Simulation summary

Task: estimate the ωB97X-V result for the transition state of the gas-phase ligand exchange Mo(N(CH3)2)4 + Si2H6 → MoH(N(CH3)2)3 + CH3N(CH3)SiH2SiH3 (triplet path, step 2 of 2).
Answer: magnitude of the imaginary vibrational frequency 146 cm^-1, additional inter-reactant Mo–Si bond distance 2.95 Å, Mayer bond order of the additional Mo–Si bond between the two reactants 0.19, sum of Hirshfeld charges on the atoms of the first reactant 0.23 e and sum of atomic spin populations over the first reactant 1.94

Task: estimate the ωB97X-D3(BJ) result for the transition state of the gas-phase reaction Mo(MeCp)(CO)(NO) + Si(OH)(OSiH3)3 → MoH(OSi(OSiH3)3)(MeCp)(CO)(NO) (singlet path; second reactant: a molecular model of a lone silanol; surface modeled: silica).
Answer: magnitude of the imaginary vibrational frequency 1346 cm^-1, additional inter-reactant C–H bond distance 1.75 Å, Mayer bond order of the additional C–H bond between the two reactants 0.20 and sum of Hirshfeld charges on the atoms of the first reactant 0.22 e

Task: estimate the ωB97X-D3(BJ) result for the transition state of the gas-phase protolysis Ni(CH2CHCH2)2 + HI → Ni(CH2CHCH2)I + CH3CHCH2 (singlet path).
Answer: magnitude of the imaginary vibrational frequency 374 cm^-1, additional inter-reactant Ni–H bond distance 1.60 Å, Mayer bond order of the additional Ni–H bond between the two reactants 0.32 and sum of Hirshfeld charges on the atoms of the first reactant 0.08 e

Task: estimate the B3LYP-D4/C-PCM result for TS3 of aqueous Al-O bond cleavage in AlF2(H2O)-OAl(OH)2(H2O) (an Al2O3 cluster model) by H2O2 with its O-O bond intact (3 further explicit waters, etchant at 1 mol/L, a path on which the metal first binds the new group; at this point: Al-O breaks).
Answer: magnitude of the imaginary vibrational frequency 111 cm^-1

Task: estimate the ωB97X-D3(BJ) result for the transition state of the gas-phase ligand exchange TiHF3 + SiH4 → TiH2F2 + SiH3F (singlet path).
Answer: magnitude of the imaginary vibrational frequency 311 cm^-1, additional inter-reactant Ti–Si bond distance 2.91 Å, Mayer bond order of the additional Ti–Si bond between the two reactants 0.25 and sum of Hirshfeld charges on the atoms of the first reactant -0.05 e

Q: What does B3LYP-D4/C-PCM give for the first transition state in the aqueous cleavage of the Sn-O bond of Sn(OH)3-OIn(OH)2(H2O) (a cluster model of an oxide of In, Ga, Zn or Sn, such as IGZO or ITO) by HF (3 further explicit waters, etchant at 1 mol/L, a path on which the metal first binds the new group; at this point: Sn-F forms)?
A: The magnitude of the imaginary vibrational frequency is 68 cm^-1 and the angle between the forming bond and the leaving-group bond is 74 deg.

Task: estimate the B3LYP-D4/C-PCM result for the second transition state in the aqueous cleavage of the In-O bond of In(OH)2(H2O)-OIn(OH)2(H2O) (a cluster model of In2O3) by HF (3 further explicit waters, etchant at 1 mol/L, a path on which the metal first binds the new group; at this point: In-O breaks).
Answer: magnitude of the imaginary vibrational frequency 90 cm^-1

Task: estimate the ωB97X-D3(BJ) result for the transition state of the gas-phase protolysis TaH3Cp2 + N2H4 → TaH3(NH2NH)Cp + CpH (singlet path).
Answer: magnitude of the imaginary vibrational frequency 1050 cm^-1 and sum of Hirshfeld charges on the atoms of the first reactant -0.21 e

Q: What does ωB97X-D3(BJ) give for the abstraction saddle point of the gas-phase reaction IrCl(CO)3 + CH3 → Ir(CO)3 + CH3Cl (doublet path)?
A: The magnitude of the imaginary vibrational frequency is 548 cm^-1, the sum of Hirshfeld charges on the atoms of the first reactant is -0.05 e and the sum of atomic spin populations over the first reactant is 0.53.

Task: estimate the ωB97X-D3(BJ) result for the protolysis transition state (In(CH3)3 + (CH3)3CNH2 → In((CH3)3CNH)(CH3)2 + CH4, gas phase) (singlet path).
Answer: magnitude of the imaginary vibrational frequency 1602 cm^-1, additional inter-reactant In–H bond distance 2.08 Å, Mayer bond order of the additional In–H bond between the two reactants 0.12 and sum of Hirshfeld charges on the atoms of the first reactant 0.01 e

Q: What does B3LYP-D4/C-PCM give for the first transition state in the aqueous cleavage of the Ga-O bond of Ga(OH)2(H2O)-OZn(OH)(H2O)2 (a cluster model of an oxide of In, Ga, Zn or Sn, such as IGZO or ITO) by HF (3 further explicit waters, etchant at 1 mol/L, a path on which the metal first binds the new group; at this point: Ga-F forms)?
A: The magnitude of the imaginary vibrational frequency is 86 cm^-1.

Task: estimate the ωB97X-D3(BJ) result for the transition state of the gas-phase protolysis TaH3Cp2 + HI → TaH2Cp2I + H2 (singlet path).
Answer: magnitude of the imaginary vibrational frequency 482 cm^-1, additional inter-reactant Ta–H bond distance 2.69 Å, Mayer bond order of the additional Ta–H bond between the two reactants 0.14 and sum of Hirshfeld charges on the atoms of the first reactant 0.54 e

Task: estimate the B3LYP-D4/C-PCM result for the second saddle point on the path by which HF and H3O⁺ together cleave the In–O bond of the In2O3 model compound InF2(H2O)-OIn(OH)2(H2O) in water (3 further explicit waters, etchant at 1 mol/L, its parts already together, a path on which the metal first binds the new group; at this point: In-O breaks).
Answer: magnitude of the imaginary vibrational frequency 81 cm^-1

Task: estimate the ωB97X-D3(BJ) result for the transition state for gas-phase oxidative addition of N2H4 to Pt(CH3)2(CO) to give Pt(CH3)2(NH2)2(CO) (singlet path) (remark: spin-contaminated).
Answer: magnitude of the imaginary vibrational frequency 742 cm^-1, sum of Hirshfeld charges on the atoms of the first reactant -0.01 e and unsigned net spin population on reactant 1's atoms 0.36

Task: estimate the ωB97X-D3(BJ) result for the transition state for the gas-phase ligand-exchange reaction MoOCl3 + SiH2Cl2 → MoH(O)Cl2 + SiHCl3 (doublet path).
Answer: magnitude of the imaginary vibrational frequency 86 cm^-1, additional inter-reactant Mo–Si bond distance 3.05 Å, Mayer bond order of the additional Mo–Si bond between the two reactants 0.23, sum of Hirshfeld charges on the atoms of the first reactant 0.01 e and sum of atomic spin populations over the first reactant 0.99

Task: estimate the ωB97X-D3(BJ) result for the transition state of the gas-phase reaction Hf(N(CH3)2)3Cp + Si(NH2)4 → Hf(N(CH3)2)3(NH2) + Si(NH2)3(cyclo[CHCHCHCHCH]) (singlet path; second reactant: a molecular model of an amino group; surface modeled: silicon nitride) (remark: another of the model's groups binds in the highest saddle, which may lie too low).
Answer: magnitude of the imaginary vibrational frequency 46 cm^-1, additional inter-reactant Hf–N bond distance 2.38 Å, Mayer bond order of the additional Hf–N bond between the two reactants 0.47 and sum of Hirshfeld charges on the atoms of the first reactant -0.10 e

Q: What does ωB97X-D3(BJ) give for the transition state of the gas-phase oxidative addition TaHCp2 + CH4 → TaH2(CH3)Cp2 (singlet path)?
A: The magnitude of the imaginary vibrational frequency is 946 cm^-1 and the sum of Hirshfeld charges on the atoms of the first reactant is 0.08 e.

Q: What does ωB97X-D3(BJ) give for the transition state for the gas-phase ligand-exchange reaction WH3F3 + SiH4 → WH4F2 + SiH3F (singlet path)?
A: The magnitude of the imaginary vibrational frequency is 322 cm^-1, the additional inter-reactant W–Si bond distance is 3.04 Å, the Mayer bond order of the additional W–Si bond between the two reactants is 0.16 and the sum of Hirshfeld charges on the atoms of the first reactant is 0.02 e.

Task: estimate the ωB97X-D3(BJ) result for the transition state of the gas-phase abstraction Ti(CH3)2Cp2 + O → Ti(CH2)(CH3)Cp2 + OH (triplet path).
Answer: magnitude of the imaginary vibrational frequency 508 cm^-1, additional inter-reactant C–O bond distance 2.56 Å, Mayer bond order of the additional C–O bond between the two reactants 0.12, sum of Hirshfeld charges on the atoms of the first reactant 0.14 e and sum of atomic spin populations over the first reactant 0.47

Q: What does ωB97X-D3(BJ) give for the gas-phase TS for protolytic formation of WCl3I2 from WCl4I and HI with release of HCl (doublet path)?
A: The magnitude of the imaginary vibrational frequency is 626 cm^-1, the sum of Hirshfeld charges on the atoms of the first reactant is -0.06 e and the sum of atomic spin populations over the first reactant is 0.98.

Task: estimate the ωB97X-D3(BJ) result for the transition state of the gas-phase protolysis IrF6 + CH3C(O)OH → Ir(CH3C(O)O)F5 + HF (quartet path).
Answer: magnitude of the imaginary vibrational frequency 152 cm^-1, sum of Hirshfeld charges on the atoms of the first reactant -0.37 e and sum of atomic spin populations over the first reactant 1.99

Task: estimate the ωB97X-D3(BJ) result for the transition state for the gas-phase ligand-exchange reaction ReF6 + BCl3 → ReClF5 + BCl2F (doublet path, step 1 of 2).
Answer: magnitude of the imaginary vibrational frequency 195 cm^-1, sum of Hirshfeld charges on the atoms of the first reactant 0.05 e and sum of atomic spin populations over the first reactant 0.98

Q: What does ωB97X-D3(BJ) give for the transition state of the gas-phase ligand exchange TaH2Br3 + SiH4 → TaH3Br2 + SiH3Br (singlet path)?
A: The magnitude of the imaginary vibrational frequency is 211 cm^-1, the additional inter-reactant Ta–Si bond distance is 3.22 Å, the Mayer bond order of the additional Ta–Si bond between the two reactants is 0.23 and the sum of Hirshfeld charges on the atoms of the first reactant is 0.03 e.

Q: What does ωB97X-D3(BJ) give for the gas-phase TS for protolytic formation of SiCl3OCH2CH3 from SiCl4 and CH3CH2OH with release of HCl (singlet path)?
A: The magnitude of the imaginary vibrational frequency is 287 cm^-1 and the sum of Hirshfeld charges on the atoms of the first reactant is -0.24 e.